At the ωB97X-D3(BJ) level, WOF4 + SiH2Cl2 → WO(SiHCl2)F3 + HF (silylation, gas phase) shows a 298 K reaction entropy at 1 bar of -2.8 J/(mol K) and a ΔZPVE from reactants to products of -2.3 kJ/mol.
According to ωB97X-D3(BJ), the gas-phase proton-transfer reaction Al(C2H5)2(CH3O) + CH3OH → Al(C2H5)(CH3O)2 + C2H6 has a 298 K reaction entropy at 1 bar of -14.9 J/(mol K) and a ΔZPVE from reactants to products of 3.2 kJ/mol.
At the ωB97X-D3(BJ) level, the gas-phase protolysis YCp3 + HI → YCp2I + CpH shows a 298 K reaction entropy at 1 bar of 61.1 J/(mol K) and a ΔZPVE from reactants to products of 9.7 kJ/mol.
According to ωB97X-D3(BJ), SiH(CH3)3 + NH2 → Si(CH3)3 + NH3 (abstraction, gas phase) has a 298 K reaction entropy at 1 bar of 3.6 J/(mol K) and a ΔZPVE from reactants to products of 15.7 kJ/mol.
At the ωB97X-D3(BJ) level, the ligand redistribution SiH2I2(g) + BCl3(g) → SiHClI2(g) + BHCl2(g) shows a 298 K reaction entropy at 1 bar of 14.7 J/(mol K) and a ΔZPVE from reactants to products of 2.2 kJ/mol.
According to ωB97X-D3(BJ), gas-phase CH3OH activation by Rh(CH2CHCH2)(CO)2 through oxidative addition to yield RhH(CH2CHCH2)(CH3O)(CO)2 (remark: the path may end in a higher isomer of the product) has a 298 K reaction entropy at 1 bar of -172.1 J/(mol K) and a ΔZPVE from reactants to products of 0.1 kJ/mol.
According to ωB97X-D3(BJ), the ligand redistribution SiHBr3(g) + AlH3(g) → SiH2Br2(g) + AlH2Br(g) has a 298 K reaction entropy at 1 bar of 19.5 J/(mol K) and a ΔZPVE from reactants to products of 6.9 kJ/mol.
At the PBE0-D3(BJ) level, the gas-phase reaction LaCp2(CF3) → LaCp2 + CF3 (remark: not checked against measurements) shows an entropy of reaction, ΔS_rxn (T = 298 K, P = 1 bar) of 178 J/(mol K).
At the PBE0-D3(BJ) level, the gas-phase reaction Hf(tBu)(OMe)3 → Hf(OMe)3 + tBu (remark: not checked against measurements) shows an entropy of reaction, ΔS_rxn (T = 298 K, P = 1 bar) of 203 J/(mol K).
According to ωB97X-D3(BJ), the gas-phase ligand exchange Pt(CH3)2(cod) + SiCl4 → Pt(CH3)(cod)Cl + SiCl3CH3 (cod: 1,5-cyclooctadiene) has a 298 K reaction entropy at 1 bar of 17.5 J/(mol K) and a ΔZPVE from reactants to products of 2.1 kJ/mol.
At the ωB97X-D3(BJ) level, In(CH3)3 + (CH3)2NNH2 → In(CH3N(CH3)NH)(CH3)2 + CH4 (protonolysis, gas phase) shows a 298 K reaction entropy at 1 bar of -44.5 J/(mol K) and a ΔZPVE from reactants to products of -3.2 kJ/mol.
At the ωB97X-D3(BJ) level, the ligand-exchange reaction (COD)Ru(CH2CHCH2)2 + SiH2Cl2 → (COD)Ru(CH2CHCH2)Cl + SiH2ClCH2CHCH2 in the gas phase (cod: 1,5-cyclooctadiene) shows a 298 K reaction entropy at 1 bar of 59.0 J/(mol K) and a ΔZPVE from reactants to products of -7.0 kJ/mol.
At the ωB97X-D3(BJ) level, the gas-phase ligand exchange Al(CH3)2Cl + TiCl4 → Al(CH3)Cl2 + Ti(CH3)Cl3 shows a 298 K reaction entropy at 1 bar of 9.2 J/(mol K) and a ΔZPVE from reactants to products of -0.6 kJ/mol.
According to ωB97X-D3(BJ), the ligand redistribution In(CH3)3(g) + SiF4(g) → In(CH3)2F(g) + SiF3CH3(g) has a 298 K reaction entropy at 1 bar of 5.4 J/(mol K) and a ΔZPVE from reactants to products of 2.9 kJ/mol.
At the ωB97X-D3(BJ) level, the gas-phase insertion SiH(CH3)3 + SiCl2 → CH3SiH(CH3)SiCl2CH3 shows a 298 K reaction entropy at 1 bar of -154.5 J/(mol K) and a ΔZPVE from reactants to products of 6.3 kJ/mol.
At the ωB97X-D3(BJ) level, the ligand redistribution SiF4(g) + SiH3N(CH3)2(g) → SiF3N(CH3)2(g) + SiH3F(g) shows a 298 K reaction entropy at 1 bar of 2.9 J/(mol K).
According to ωB97X-D3(BJ), the gas-phase ligand exchange Pt(CH3)2(cod) + Al(N(CH3)2)3 → Pt(N(CH3)2)(CH3)(cod) + Al(N(CH3)2)2(CH3) (cod: 1,5-cyclooctadiene) has a 298 K reaction entropy at 1 bar of 7.2 J/(mol K) and a ΔZPVE from reactants to products of 1.2 kJ/mol.
According to ωB97X-D3(BJ), the ligand redistribution W(CH3)2F4(g) + Al(CH3)3(g) → W(CH3)3F3(g) + Al(CH3)2F(g) has a 298 K reaction entropy at 1 bar of 3.7 J/(mol K) and a ΔZPVE from reactants to products of 5.2 kJ/mol.